{"formula": "Ba3Pd7B2", "sg": "R-3m", "case": "interstitial H", "xc": "r²SCAN", "remark": "in a cell of 12 atoms", "binding energy Eb of one inserted H atom [eV]": 0.17, "ΔV on adding one H atom [Å^3]": 6.4}
{"formula": "K3Ca12Bi4Se3Br9", "sg": "Pm-3n", "xc": "r²SCAN", "theoretical density [g/cm^3]": 4.05, "cohesive energy [eV atom⁻¹]": 3.62}